Calculations on ordered Sn<sub>0.2</sub>Si<sub>0.8</sub>C in No. 82 with r²SCAN yield a transverse sound velocity v<sub>t</sub> of the polycrystalline aggregate of 6.361 km s⁻¹ and a Debye temperature derived from elastic moduli of 929.7 K.
Calculations on InGa<sub>5</sub>P<sub>4</sub>As<sub>2</sub> in No. 156 with HSE yield a transverse sound velocity v<sub>t</sub> of the polycrystalline aggregate of 3.236 km s⁻¹ and a Debye temperature derived from elastic moduli of 381.0 K.
Calculations on Al<sub>4</sub>BAs<sub>3</sub>Sb<sub>2</sub> in No. 8 with GGA-PBEsol yield a transverse sound velocity v<sub>t</sub> of the polycrystalline aggregate of 3.111 km s⁻¹ and a Debye temperature derived from elastic moduli of 362.1 K.
Calculations on Na<sub>6</sub>Al<sub>2</sub>As<sub>3</sub>P in No. 8 with PET-OMAD-S+D3(BJ) (machine-learned potential) (remark: doubtful: it relaxed to a cell whose proportions differ from the given one's by over 8%) yield a transverse sound velocity v<sub>t</sub> of the polycrystalline aggregate of 2.359 km s⁻¹ and a Debye temperature derived from elastic moduli of 281.0 K.
With SevenNet-l3i5 (machine-learned potential), we obtain for ordered Sr<sub>0.5</sub>Ca<sub>0.5</sub>N<sub>6</sub> in No. 22 a transverse sound velocity v<sub>t</sub> of the polycrystalline aggregate of 2.825 km s⁻¹ and a Debye temperature derived from elastic moduli of 385.0 K.
Calculations on monoclinic Hg3STeSe in P21 with Stillinger-Weber (force field) yield a transverse sound velocity v<sub>t</sub> of the polycrystalline aggregate of 1.506 km s⁻¹ and a Debye temperature derived from elastic moduli of 164.4 K.
With GGA-PBEsol, we obtain for Ca<sub>2</sub>O<sub>2</sub>Br<sub>3</sub> in No. 12 a transverse sound velocity v<sub>t</sub> of the polycrystalline aggregate of 1.451 km s⁻¹ and a Debye temperature derived from elastic moduli of 165.8 K.
Calculations on Ta<sub>3</sub>Fe<sub>3</sub>Ni<sub>3</sub>Al<sub>2</sub>Ga in No. 44 with SevenNet-0 (machine-learned potential) yield a transverse sound velocity v<sub>t</sub> of the polycrystalline aggregate of 1.375 km s⁻¹ and a Debye temperature derived from elastic moduli of 197.6 K.
Calculations on RbScGeBr5Cl in P1 with PET-OMat-S (machine-learned potential) yield a transverse sound velocity v<sub>t</sub> of the polycrystalline aggregate of 1.240 km s⁻¹ and a Debye temperature derived from elastic moduli of 124.1 K.
Calculations on SrCaZn<sub>2</sub>Cl<sub>8</sub> in No. 82 with optB88-vdW yield a transverse sound velocity v<sub>t</sub> of the polycrystalline aggregate of 2.233 km s⁻¹ and a Debye temperature derived from elastic moduli of 256.6 K.
Calculations on AlInSi<sub>2</sub>O<sub>7</sub> in No. 5 with GGA-PBEsol yield a transverse sound velocity v<sub>t</sub> of the polycrystalline aggregate of 3.971 km s⁻¹ and a Debye temperature derived from elastic moduli of 600.9 K.
Calculations on Ca3MgAsSe2Cl in Immm with PET-OMAD-S (machine-learned potential) yield a transverse sound velocity v<sub>t</sub> of the polycrystalline aggregate of 2.889 km s⁻¹ and a Debye temperature derived from elastic moduli of 330.9 K.
With GGA-PBEsol, we obtain for ordered PtGe<sub>0.5</sub>Si<sub>0.5</sub> in No. 31 a transverse sound velocity v<sub>t</sub> of the polycrystalline aggregate of 2.255 km s⁻¹ and a Debye temperature derived from elastic moduli of 301.9 K.
Calculations on Sr2SbAs5 in Cm with GGA-PBEsol yield a transverse sound velocity v<sub>t</sub> of the polycrystalline aggregate of 1.951 km s⁻¹ and a Debye temperature derived from elastic moduli of 218.6 K.
Calculations on Au<sub>2</sub>Cu in No. 139 with r²SCAN yield a transverse sound velocity v<sub>t</sub> of the polycrystalline aggregate of 1.254 km s⁻¹ and a Debye temperature derived from elastic moduli of 169.8 K.
With SevenNet-l3i5 (machine-learned potential), we obtain for Ca<sub>2</sub>Sn<sub>3</sub>As in No. 8 a transverse sound velocity v<sub>t</sub> of the polycrystalline aggregate of 1.421 km s⁻¹ and a Debye temperature derived from elastic moduli of 158.1 K.
With GGA-PBEsol, we obtain for RbCdIrBrCl<sub>5</sub> in No. 1 a transverse sound velocity v<sub>t</sub> of the polycrystalline aggregate of 1.271 km s⁻¹ and a Debye temperature derived from elastic moduli of 136.8 K.
Calculations on Hg<sub>2</sub>PI<sub>2</sub> in No. 2 with HSE06+D3(BJ) yield a transverse sound velocity v<sub>t</sub> of the polycrystalline aggregate of 1.200 km s⁻¹ and a Debye temperature derived from elastic moduli of 126.6 K.
With GGA-PBEsol, we obtain for Ba<sub>4</sub>Sn<sub>3</sub>GeO<sub>12</sub> in No. 1 a transverse sound velocity v<sub>t</sub> of the polycrystalline aggregate of 2.251 km s⁻¹ and a Debye temperature derived from elastic moduli of 284.5 K.
Calculations on TiSiO<sub>4</sub> in No. 65 with GGA-PBEsol yield a transverse sound velocity v<sub>t</sub> of the polycrystalline aggregate of 5.929 km s⁻¹ and a Debye temperature derived from elastic moduli of 939.4 K.
With GGA-PBEsol, we obtain for NiZnGe in No. 47 a transverse sound velocity v<sub>t</sub> of the polycrystalline aggregate of 2.493 km s⁻¹ and a Debye temperature derived from elastic moduli of 339.9 K.
Calculations on RbO in Immm with GGA-PBEsol yield a transverse sound velocity v<sub>t</sub> of the polycrystalline aggregate of 1.688 km s⁻¹ and a Debye temperature derived from elastic moduli of 202.1 K.
Calculations on ZrTi<sub>3</sub>Pb<sub>2</sub>O<sub>4</sub> in No. 38 with GGA-PBEsol (remark: doubtful) yield a transverse sound velocity v<sub>t</sub> of the polycrystalline aggregate of 2.414 km s⁻¹ and a Debye temperature derived from elastic moduli of 326.3 K.
With PET-MAD-S 1.6 (machine-learned potential), we obtain for Fr<sub>3</sub>CsBr<sub>4</sub>Cl<sub>4</sub> in No. 38 a transverse sound velocity v<sub>t</sub> of the polycrystalline aggregate of 1.388 km s⁻¹ and a Debye temperature derived from elastic moduli of 133.6 K.